According to DFT-PBE, As1 Nb1 O4 [Pmn2$_1$, No. 31] has a theoretical density of 3.742 g/cm³, a ⟨d$_{NN}$⟩ of 1.842 Å, an a of 3.985 Å, a lattice constant b of 7.606 Å, a c of 6.789 Å and an As-site bond length averaged over the 5 nearest neighbours of 2.173 Å.